First-principles data

1. amorphous HfO₂ surface with an OH density of 6.7 nm⁻², reaction [C4H11O3P]* + Ru(tmm)(CO)3 → [C4H11O3P]Ru(tmm)(CO)2* + CO (Ru(tmm)(CO)3 = tricarbonyl(trimethylenemethane)ruthenium) at a full inhibitor layer of butylphosphonic acid (bound by BuPO3H2 + OH* → PC4H10O3* + H2O; 3.3 per nm²), 1.19 nm² supercell, gas pressure 10 Pa: transition-state theory on rev-vdW-DF2//r²SCAN+rVV10 (remark: not checked against measurements; one patch of a glass that a learned potential made; with estimated vibrations) Arrhenius E_a of the reaction from the adsorbed state at 250 °C 2.37 eV, log10[k(250 °C)/s⁻¹] for the adsorbed precursor state reacting -9.6, log10 of the reverse rate constant in s⁻¹ at 250 °C 8.8, log10 of the probability of reaction per gas-surface collision at 250 °C -23.2
2. hydroxylated monoclinic ZrO2(-111), with 4.5 bridging OH per nm², reaction O-H* + RuCp2 → O-Ru(C5H5)* + CpH (RuCp2 = bis(cyclopentadienyl)ruthenium), 1.33 nm² cell, gas at 10 Pa: transition-state theory on HSE06-D3(BJ)//r²SCAN+rVV10 (remark: r2SCAN+rVV10 missed its lab check on sticking probabilities) Arrhenius E_a of the reaction from the adsorbed state at 250 °C 2.19 eV, log10[k(250 °C)/s⁻¹] for the adsorbed precursor state reacting -8.9, log10 of the reverse rate constant in s⁻¹ at 250 °C 7.2, log10 of the probability of reaction per gas-surface collision at 250 °C -16.4
3. amorphous SiO2 with 4.1 OH per nm², reaction O-H* + HfCp(NMe2)3 → O-Hf(C5H5)(NMe2)2* + HNMe2 (HfCp(NMe2)3 = (cyclopentadienyl)tris(dimethylamido)hafnium) at a full inhibitor layer of pivalic acid (bound by tBuCOOH + OH* → C5H9O2* + H2O; 2.8 per nm²), 1.45 nm² cell, gas at 10 Pa: transition-state theory on HSE06-D3(BJ)//r²SCAN+rVV10 (remark: not checked against measurements; a spectator ligand has slipped on or left its metal; one patch of a glass that a learned potential made; the slab has a lower form; with estimated vibrations) Arrhenius E_a of the reaction from the adsorbed state at 250 °C 1.62 eV, log10[k(250 °C)/s⁻¹] for the adsorbed precursor state reacting -6.5, log10 of the reverse rate constant in s⁻¹ at 250 °C 9.5, log10 of the probability of reaction per gas-surface collision at 250 °C -17.5
4. bare W(110), reaction [C4H10O3P]H* + Hf(MeCp)2Me(OMe) → [C4H10O3P]Hf(MeCp)2(OMe)* + CH4 (Hf(MeCp)2Me(OMe) = methoxo(methyl)bis(methylcyclopentadienyl)hafnium) at a full inhibitor layer of butylphosphonic acid (bound by BuPO3H2 → PC4H10O3* + ½ H2; 5.4 per nm²), 1.48 nm² cell, gas at 10 Pa: transition-state theory on r²SCAN+rVV10 (remark: not checked against measurements; from a constrained structure, not a true saddle; with estimated vibrations) Arrhenius E_a of the reaction from the adsorbed state at 250 °C 4.94 eV, log10 of the prefactor of the reaction from the adsorbed state in s⁻¹ at 250 °C 9.7, log10[k(250 °C)/s⁻¹] for the adsorbed precursor state reacting -37.8, log10 of the probability of reaction per gas-surface collision at 250 °C -51.6